Computed values

Calculations on NbMnP2 [Pnma] with r2SCAN meta-GGA yield an electric field gradient V_zz at Nb of -2.78 ×10²¹ V/m², a (V_xx − V_yy)/V_zz at the Nb site of 1, a magnitude of the Nb quadrupole coupling constant of 21.5 MHz, a highest nuclear quadrupole resonance frequency of niobium of 3.28 MHz, an electric field gradient V_zz at Mn of -1.60 ×10²¹ V/m² and a (V_xx − V_yy)/V_zz at the Mn site of 0.28.

Calculations on Ca2MnN3 [Cmce] with r2SCAN meta-GGA yield an electric field gradient V_zz at Mn of 0.94 ×10²¹ V/m², a (V_xx − V_yy)/V_zz at the Mn site of 0.00, a magnitude of the Mn quadrupole coupling constant of 7.53 MHz and a highest nuclear quadrupole resonance frequency of manganese of 2.26 MHz.

With r2SCAN meta-GGA, we obtain for AlMo4S8 [R3m] an electric field gradient V_zz at Al of 0.23 ×10²¹ V/m², a (V_xx − V_yy)/V_zz at the Al site of 0.00, a magnitude of the Al quadrupole coupling constant of 0.812 MHz and a highest nuclear quadrupole resonance frequency of aluminum of 0.244 MHz.

With r2SCAN meta-GGA, we obtain for HoAgS2 [P41212] an electric field gradient V_zz at Ag of -12.4 ×10²¹ V/m² and a (V_xx − V_yy)/V_zz at the Ag site of 0.46.

With r2SCAN meta-GGA, we obtain for CdPa4O10 [I4/m] an electric field gradient V_zz at Cd of 0.16 ×10²¹ V/m² and a (V_xx − V_yy)/V_zz at the Cd site of 0.00.

With r2SCAN meta-GGA, we obtain for Ag7ZnF12 [R-3] an electric field gradient V_zz at Zn of 0.53 ×10²¹ V/m², a (V_xx − V_yy)/V_zz at the Zn site of 0.00, a magnitude of the Zn quadrupole coupling constant of 1.57 MHz and a highest nuclear quadrupole resonance frequency of zinc of 0.472 MHz.

With r2SCAN meta-GGA, we obtain for CuMg30AlO32 [P4/mmm] an electric field gradient V_zz at Cu of -1.46 ×10²¹ V/m², a (V_xx − V_yy)/V_zz at the Cu site of 0.00, a magnitude of the Cu quadrupole coupling constant of 7.74 MHz, a highest nuclear quadrupole resonance frequency of copper of 3.87 MHz, an electric field gradient V_zz at Al of 0.58 ×10²¹ V/m² and a (V_xx − V_yy)/V_zz at the Al site of 0.00.

Calculations on Ca3MgMnO6 [R-3c] with r²SCAN+U yield an electric field gradient V_zz at O of 5.67 ×10²¹ V/m², a (V_xx − V_yy)/V_zz at the O site of 0.19, a magnitude of the O quadrupole coupling constant of 3.51 MHz and a highest nuclear quadrupole resonance frequency of oxygen of 1.05 MHz.

With r2SCAN meta-GGA, we obtain for DyCuS2 [Pnma] an electric field gradient V_zz at Cu of -2.98 ×10²¹ V/m², a (V_xx − V_yy)/V_zz at the Cu site of 0.01, a magnitude of the Cu quadrupole coupling constant of 15.9 MHz and a highest nuclear quadrupole resonance frequency of copper of 7.93 MHz.

With r2SCAN meta-GGA, we obtain for BaPdAuGaSn [P4/nmm] an electric field gradient V_zz at Pd of 3.44 ×10²¹ V/m², a (V_xx − V_yy)/V_zz at the Pd site of 0.00, a magnitude of the Pd quadrupole coupling constant of 55.0 MHz, a highest nuclear quadrupole resonance frequency of palladium of 16.5 MHz, an electric field gradient V_zz at Ga of -2.75 ×10²¹ V/m² and a (V_xx − V_yy)/V_zz at the Ga site of 0.00.

Calculations on LiAcVN3 [Cmcm] with r2SCAN meta-GGA yield an electric field gradient V_zz at V of 3.97 ×10²¹ V/m², a (V_xx − V_yy)/V_zz at the V site of 0.70, a magnitude of the V quadrupole coupling constant of 5.00 MHz and a highest nuclear quadrupole resonance frequency of vanadium of 1.02 MHz.

Calculations on In4Ge [C2/m] with r2SCAN meta-GGA yield an electric field gradient V_zz at Ge of -4.65 ×10²¹ V/m², a (V_xx − V_yy)/V_zz at the Ge site of 0.11, a magnitude of the Ge quadrupole coupling constant of 22.0 MHz and a highest nuclear quadrupole resonance frequency of germanium of 3.67 MHz.

Calculations on SrBe2AsP [I4mm] with r2SCAN meta-GGA yield an electric field gradient V_zz at P of -1.28 ×10²¹ V/m² and a (V_xx − V_yy)/V_zz at the P site of 0.00.

Calculations on Rb(HF)(H2PO4) [Pna21] with r2SCAN meta-GGA yield an electric field gradient V_zz at Rb of -3.01 ×10²¹ V/m², a (V_xx − V_yy)/V_zz at the Rb site of 0.84, a magnitude of the Rb quadrupole coupling constant of 9.71 MHz, a highest nuclear quadrupole resonance frequency of rubidium of 5.39 MHz, an electric field gradient V_zz at P of -3.17 ×10²¹ V/m² and a (V_xx − V_yy)/V_zz at the P site of 0.37.

With r²SCAN+U, we obtain for Sr2BiNiO6 [I4/m] an electric field gradient V_zz at Sr of -5.53 ×10²¹ V/m², a (V_xx − V_yy)/V_zz at the Sr site of 0.00, a magnitude of the Sr quadrupole coupling constant of 40.8 MHz, a highest nuclear quadrupole resonance frequency of strontium of 6.79 MHz, an electric field gradient V_zz at Bi of -18.9 ×10²¹ V/m² and a (V_xx − V_yy)/V_zz at the Bi site of 0.00.

Calculations on Sc3Ru3GeP2 [P-62m] with r2SCAN meta-GGA yield an electric field gradient V_zz at Sc of -1.94 ×10²¹ V/m², a (V_xx − V_yy)/V_zz at the Sc site of 0.66, a magnitude of the Sc quadrupole coupling constant of 10.3 MHz, a highest nuclear quadrupole resonance frequency of scandium of 2.11 MHz, an electric field gradient V_zz at Ru of 3.83 ×10²¹ V/m² and a (V_xx − V_yy)/V_zz at the Ru site of 0.51.

Calculations on Y4As2PSe [P2/m] with r2SCAN meta-GGA yield an electric field gradient V_zz at P of 0.42 ×10²¹ V/m², a (V_xx − V_yy)/V_zz at the P site of 0.98, an electric field gradient V_zz at Se of -1.45 ×10²¹ V/m² and a (V_xx − V_yy)/V_zz at the Se site of 0.65.

Calculations on Ba3CdTi2O8 [P-3m1] with r2SCAN meta-GGA yield an electric field gradient V_zz at Cd of -5.68 ×10²¹ V/m², a (V_xx − V_yy)/V_zz at the Cd site of 0.00, an electric field gradient V_zz at Ti of -4.42 ×10²¹ V/m², a (V_xx − V_yy)/V_zz at the Ti site of 0.00, a magnitude of the Ti quadrupole coupling constant of 26.4 MHz and a highest nuclear quadrupole resonance frequency of titanium of 5.66 MHz.

With r2SCAN meta-GGA, we obtain for Nb3GaN [Cmcm] an electric field gradient V_zz at Ga of -3.81 ×10²¹ V/m², a (V_xx − V_yy)/V_zz at the Ga site of 0.52, a magnitude of the Ga quadrupole coupling constant of 15.8 MHz, a highest nuclear quadrupole resonance frequency of gallium of 8.22 MHz, an electric field gradient V_zz at N of -1.65 ×10²¹ V/m² and a (V_xx − V_yy)/V_zz at the N site of 0.71.

With r²SCAN+rVV10, we obtain for EuSn3I8 [R-3m] an electric field gradient V_zz at Eu of -0.68 ×10²¹ V/m², a (V_xx − V_yy)/V_zz at the Eu site of 0.00, a magnitude of the Eu quadrupole coupling constant of 14.8 MHz and a highest nuclear quadrupole resonance frequency of europium of 4.43 MHz.

Calculations on LaPdPt4 [F-43m] with r2SCAN meta-GGA yield an electric field gradient V_zz at La of 0.00 ×10²¹ V/m² and an electric field gradient V_zz at Pd of 0.00 ×10²¹ V/m².

Calculations on Ag5Zn2Al4 [C2/m] with r2SCAN meta-GGA yield an electric field gradient V_zz at Zn of -2.53 ×10²¹ V/m², a (V_xx − V_yy)/V_zz at the Zn site of 0.99, a magnitude of the Zn quadrupole coupling constant of 7.45 MHz and a highest nuclear quadrupole resonance frequency of zinc of 1.97 MHz.

Calculations on NiAs-type nickel polonide with r2SCAN meta-GGA yield an electric field gradient V_zz at Ni of -2.69 ×10²¹ V/m², a (V_xx − V_yy)/V_zz at the Ni site of 0.00, a magnitude of the Ni quadrupole coupling constant of 10.5 MHz, a highest nuclear quadrupole resonance frequency of nickel of 5.26 MHz, an electric field gradient V_zz at Po of 4.83 ×10²¹ V/m² and a (V_xx − V_yy)/V_zz at the Po site of 0.00.

Calculations on Mg2Rh4AlSi [P4/mmm] with r2SCAN meta-GGA yield an electric field gradient V_zz at Si of 0.09 ×10²¹ V/m² and a (V_xx − V_yy)/V_zz at the Si site of 0.00.

With r2SCAN meta-GGA, we obtain for ZrNbAlC [P63mc] an electric field gradient V_zz at Zr of 5.02 ×10²¹ V/m², a (V_xx − V_yy)/V_zz at the Zr site of 0.00, a magnitude of the Zr quadrupole coupling constant of 21.4 MHz, a highest nuclear quadrupole resonance frequency of zirconium of 6.41 MHz, an electric field gradient V_zz at Nb of 0.68 ×10²¹ V/m² and a (V_xx − V_yy)/V_zz at the Nb site of 0.00.

With r2SCAN meta-GGA, we obtain for Ca2AgTaO6 [P21/m] an electric field gradient V_zz at Ag of -7.81 ×10²¹ V/m², a (V_xx − V_yy)/V_zz at the Ag site of 0.42, an electric field gradient V_zz at Ta of -30.8 ×10²¹ V/m², a (V_xx − V_yy)/V_zz at the Ta site of 0.75, a magnitude of the Ta quadrupole coupling constant of 2359 MHz and a highest nuclear quadrupole resonance frequency of tantalum of 475 MHz.

With r²SCAN+rVV10, we obtain for Cs2CdZrS4 [Fddd] an electric field gradient V_zz at Cs of 4.86 ×10²¹ V/m², a (V_xx − V_yy)/V_zz at the Cs site of 0.16, a magnitude of the Cs quadrupole coupling constant of 0.403 MHz, a highest nuclear quadrupole resonance frequency of cesium of 0.086 MHz, an electric field gradient V_zz at Cd of -7.09 ×10²¹ V/m² and a (V_xx − V_yy)/V_zz at the Cd site of 0.12.

Calculations on NaCu3TiSe4 [P-43m] with r2SCAN meta-GGA yield an electric field gradient V_zz at Na of 0.00 ×10²¹ V/m², an electric field gradient V_zz at Cu of -1.17 ×10²¹ V/m², a (V_xx − V_yy)/V_zz at the Cu site of 0.00, a magnitude of the Cu quadrupole coupling constant of 6.20 MHz, a highest nuclear quadrupole resonance frequency of copper of 3.10 MHz and an electric field gradient V_zz at Ti of 0.00 ×10²¹ V/m².

With r²SCAN+rVV10, we obtain for Cs2IBr [R-3m] an electric field gradient V_zz at Cs of 0.22 ×10²¹ V/m², a (V_xx − V_yy)/V_zz at the Cs site of 0.00, a magnitude of the Cs quadrupole coupling constant of 0.018 MHz, a highest nuclear quadrupole resonance frequency of cesium of 0.004 MHz, an electric field gradient V_zz at I of 1.67 ×10²¹ V/m² and a (V_xx − V_yy)/V_zz at the I site of 0.00.

Calculations on VFe4Ir15 [P4/mmm] with r2SCAN meta-GGA yield an electric field gradient V_zz at V of -0.27 ×10²¹ V/m², a (V_xx − V_yy)/V_zz at the V site of 0.82, a magnitude of the V quadrupole coupling constant of 0.341 MHz and a highest nuclear quadrupole resonance frequency of vanadium of 0.068 MHz.

With r2SCAN meta-GGA, we obtain for VMoRu [P4/nmm] an electric field gradient V_zz at V of 0.31 ×10²¹ V/m², a (V_xx − V_yy)/V_zz at the V site of 0.00, a magnitude of the V quadrupole coupling constant of 0.392 MHz, a highest nuclear quadrupole resonance frequency of vanadium of 0.084 MHz, an electric field gradient V_zz at Mo of 3.46 ×10²¹ V/m² and a (V_xx − V_yy)/V_zz at the Mo site of 0.00.

Calculations on Cu3MnV4O14 [P1] with r²SCAN+U yield an electric field gradient V_zz at Mn of 4.23 ×10²¹ V/m², a (V_xx − V_yy)/V_zz at the Mn site of 0.29, a magnitude of the Mn quadrupole coupling constant of 33.8 MHz and a highest nuclear quadrupole resonance frequency of manganese of 9.97 MHz.